Computed values

transition-state theory on r²SCAN+rVV10 gives tricarbonyl(trimethylenemethane)ruthenium adsorbed on a full inhibitor layer of HCOOH (bound by HCOOH → CHO2* + ½ H2; 6.7 per nm²), less one molecule per cell, on bare Cu(111) (1.48 nm² cell) (remark: not checked against measurements; with estimated vibrations) a molecular desorption activation energy from the local Arrhenius slope at 250 °C of 0.68 eV, a base-10 logarithm of the Arrhenius A factor for non-dissociative desorption in s⁻¹ at 250 °C of 17.6, a base-10 logarithm of the rate constant for desorption of the intact molecule in s⁻¹ at 150 °C of 9.5, a base-10 logarithm of the rate constant for desorption of the intact molecule in s⁻¹ at 250 °C of 11.0 and a base-10 logarithm of the rate constant for desorption of the intact molecule in s⁻¹ at 350 °C of 12.1.
transition-state theory on optB88-vdW//r²SCAN+rVV10 predicts that the reaction Cl* + Hf(MeCp)2Me(OMe) → OMe* + Hf(MeCp)2MeCl (Hf(MeCp)2Me(OMe) = methoxo(methyl)bis(methylcyclopentadienyl)hafnium) on alpha-cristobalite SiO₂(101) with a surface Cl concentration of 4.9 atoms nm⁻² (cell footprint 1.63 nm², gas pressure set to 10 Pa) (remark: r2SCAN+rVV10 missed its lab check on sticking probabilities; a higher saddle may lie on the way; an unconfirmed saddle; from a constrained structure, not a true saddle) has a log10 of the site-normalised net rate (s⁻¹) at 150 °C, parallel reactions not considered of -5.7, a log10 of the site-normalised net rate (s⁻¹) at 250 °C, parallel reactions not considered of -5.4, a log10 of the site-normalised net rate (s⁻¹) at 350 °C, parallel reactions not considered of -5.2 and a log10 of the site-normalised net rate (s⁻¹) at 450 °C, parallel reactions not considered of -5.0.